DFT results

We ran LDA on a neutral interstitial C atom (C_{i}) in rhombohedral CoFe3Si4 in R3 (32-atom cell) and found that its average DOS within approximately ±0.4 eV of the Fermi level is 0.699 states/eV per atom, its spin polarisation of the electronic states near the Fermi level is -13.33 %, its total magnetization of the cell is 6.804 μ_B and its maximum site-projected spin moment is 0.528 μ_B.
We ran r2SCAN on a (110) slab of orthorhombic KO in Cmce (4.8 Å film) and found that its electron affinity (EA) is 0.54 eV.
We ran HSE06 on a (001) slab of tetragonal Pt8Te in I4/mmm (7.9 Å film) (remark: doubtful: it includes the strain energy of another functional's geometry) and found that its E_surf is 1.61 J/m2.
We ran r2SCAN on a (100) slab of tetragonal Al3CuRu2 in P4/nmm (8.5 Å film) and found that its WF is 4.89 eV.
When the (100) surface of BaSrZnP2 in Cmc21 (6.4 Å film) is calculated with HSE06, the computed minimum direct energy gap is 1.721 eV.
When the (001) surface of CsBeF3 in P212121 (12.9 Å film) is calculated with HSE06, the ionisation energy is 8.69 eV.
When Zn substituting for Ir in Cr3Ir in Pm-3n (1 in 8) is calculated with r2SCAN, the average DOS within approximately ±0.4 eV of the Fermi level is 1.206 states/eV per atom.
We ran MS0 on a neutral Zn vacancy (V_{Zn}) (site 8 of 8) in trigonal ordered ZnS0.125Se0.875 in P3m1 (48-atom cell, from the pure elements) (remark: doubtful: it includes the strain energy of another functional's geometry) and found that its E_form is 3.90 eV.
When a neutral Ba interstitial (Ba_{i}) in trigonal WMnBaO6 in P312 (27-atom cell) is calculated with HSE06, the displacement d_max of the most displaced host atom is 2.813 Å.
We ran r2SCAN on Fe2Ir2O7 in Fd-3m (remark: not the ground state) and found that its magnetic moment is 0.73 Bohr magnetons per atom.
When a W substitutional on Ti (W_{Ti}) in tetragonal InPt9Ti2 in P4/mmm (1 in 4) is calculated with HSE06, the average DOS within approximately ±0.4 eV of the Fermi level is 0.264 states/eV per atom.
We ran HSE06 on the (100) surface of BaCuBSe3 in C2/m (10.3 Å film) (remark: doubtful: it includes the strain energy of another functional's geometry) and found that its E_surf is 0.29 J/m2.